Calculated properties

r2SCAN shifted to the HSE06 gap + spin-orbit coupling gives I-AuBr a static index of refraction (electronic only) of 2.39, an optical permittivity ε_opt of 5.69, a refractive index at 589 nm of 2.60, a static electronic birefringence of 0.108, a Δn at 589 nm of 0.228 and an E_onset (direct absorption, α = 1/μm) of 2.21 eV.